[vdW-DF2] nickel disilicide (Fm-3m, No. 225), (110) facet, 9.5 Å film (remark: doubtful: it includes the strain energy of another functional's geometry): surface energy = 0.6 J m⁻²
[PBEsol] NbVN2 (P-6m2, No. 187), (11-20) facet, 7.2 Å film: surface energy = 2.8 J m⁻²
[PBEsol] ScTaFe2 (Fm-3m, No. 225), (110) facet, 4.3 Å film (remark: doubtful): surface energy = 2.2 J m⁻²
[RPBE] hcp zinc, (10-10) facet, 13.7 Å film (remark: doubtful: it includes the strain energy of another functional's geometry): surface energy = 0.4 J m⁻² [experiment: Zn (P63/mmc): mean surface energy 0.83 J/m² (solid-vapor, at the melting point)]
[PBEsol] MnP-type nickel germanide, (010) facet, 7.0 Å film (remark: doubtful: it includes the strain energy of another functional's geometry): surface energy = 1.7 J m⁻²
[LDA] Ge5SSe2Te2 (Cm), (010) surface, 4.0 Å film (remark: doubtful: it includes the strain energy of another functional's geometry): surface energy = 0.4 J m⁻²
[r²SCAN] C14 YOs2, (10-10) facet, 9.1 Å film: surface energy = 2.3 J m⁻²
[LDA] Ni3In2Bi2 (C2/m, No. 12), (001) facet, 5.1 Å film: surface energy = 0.9 J m⁻²
[PET-OMat-S (machine-learned potential)] MnFePt (P3m1, No. 156), (11-20) facet, 3.9 Å film: surface energy = 2.0 J m⁻²
[SevenNet-0 (machine-learned potential)] NbMnP (Pnma, No. 62), (010) facet, 5.4 Å film: surface energy = 2.2 J m⁻²
[PW91] ordered Ta0.5Nb0.5C (P-6m2, No. 187), (11-20) facet, 6.1 Å film (remark: doubtful: it includes the strain energy of another functional's geometry): surface energy = 2.5 J m⁻²
[LDA] ordered Zr0.5Ti0.5Si (Pmn2_1, No. 31), (010) facet, 13.4 Å film (remark: doubtful: it includes the strain energy of another functional's geometry): surface energy = 2.8 J m⁻²